Calculated properties

Within derived from displacements and Berry phases for the dielectric response (r²SCAN+U), monoclinic Li4MnNi3O16P4 [No. 6] is found to have a lowest polar vibration of 173 cm⁻¹.

monoclinic BaPdSn [No. 14] was studied in G₀W₀@r²SCAN, where its lifetime of electrons at 2 eV by G0W0 equals 6.7 fs, its inelastic mean free path of electrons at 2 eV by G0W0 equals 2.0 nm, its inelastic mean free path of electrons at 5 eV by G0W0 equals 0.7 nm, its lifetime of holes at 2 eV by G0W0 equals 6.6 fs and its inelastic mean free path of holes at 2 eV by G0W0 equals 1.5 nm.

Within Boltzmann equation in r²SCAN, BaZn2O3 [Immm] is found to have a share of the lattice thermal conductivity that is tunnelling between modes at 300 K by the Boltzmann equation in r2SCAN of 9.83 %, a ratio of the best direction's lattice thermal conductivity to the worst's at 300 K by the Boltzmann equation in r2SCAN of 1.10, a lattice thermal conductivity in its worst direction at 300 K by the Boltzmann equation in r2SCAN of 3.94 W/(m K), a mean width of the phonons, as a share of their frequency, at 300 K by the Boltzmann equation in r2SCAN of 4.79 % and a mean lattice thermal conductivity in r2SCAN at 300 K of 4.09 W/(m K).

hexagonal Al12O19Sr [No. 186] was studied in r2SCAN, where its bulk modulus equals 206 GPa.

Within r²SCAN+U, cubic Mg3NiO4 [No. 221] is found to have a free path beyond which half of the heat is carried at 300 K by the Boltzmann equation in r2SCAN+U of 196.6 nm and a share of the heat-carrying phonons' scattering that is by four-phonon collisions at 300 K by the Boltzmann equation in r2SCAN+U of 6.0 %.

tetragonal Ga2MnS4 [No. 82] (temperature: 300, mass of: Mn, mass: 200.6) was studied in Boltzmann equation in r²SCAN, with Mn's mass set to 200.6 (remark: without scattering by spins), where its mean lattice thermal conductivity at 300 K by the Boltzmann equation in r2SCAN, with one element's mass changed equals 8.08 W/(m K), its lattice thermal conductivity in its best direction at 300 K by the Boltzmann equation in r2SCAN, with one element's mass changed equals 8.10 W/(m K), its lattice thermal conductivity in its worst direction at 300 K by the Boltzmann equation in r2SCAN, with one element's mass changed equals 8.07 W/(m K), its ratio of the best direction's lattice thermal conductivity to the worst's at 300 K by the Boltzmann equation in r2SCAN, with one element's mass changed equals 1.00, its mean lattice thermal conductivity with one isotope of each element at 300 K by the Boltzmann equation in r2SCAN, with one element's mass changed equals 8.12 W/(m K) and its lattice thermal conductivity along a at 300 K by the Boltzmann equation in r2SCAN, with one element's mass changed equals 8.07 W/(m K).

Within HSE06, keutschite (AgAsCu2S4) is found to have a volume of 20 Å³/atom.

Within isotropic Eliashberg theory in r²SCAN, hexagonal LaNbSi3 [No. 194] is found to have a superconducting temperature by isotropic Eliashberg theory in r2SCAN of 5.6 K.

The (01-12) surface of Sc2O [P-3m1] was studied in r2SCAN, where its work function equals 3.2 eV.

Within DD-RSH-CAM with spin-orbit coupling, GeSiSe3 [C2/m] is found to have a computed band gap of 1.8 eV.

Within r2SCAN, tetragonal N5TaY4 [No. 79] is found to have a resistivity at 300 K of 27 μΩ cm.

Within r2SCAN, rhombohedral CdHgSSe [No. 160] is found to have a computed band gap of 0.2 eV.